DFT results

Crystal  System  Theory  Average length of the bonds formed by Ga within a ferroelectric domain [Å]  Average length of the bonds formed by Ga at the domain boundary [Å]  Average Ga bond length at the saddle point of domain-wall motion [Å]
wurtzite GaN, 180° domain wall, (21-30) wall plane  an IDB* broken by a kink at every 2.5 cells, which steps forward by shifting these kinks along, with both directions across the polar axis strained by +2%  r²SCAN+rVV10  1.964  1.960  1.968